First-principles data

According to r2SCAN+rVV10, MoRu3N2 (P3m1, #156) has a formation enthalpy of 0.3 eV atom⁻¹.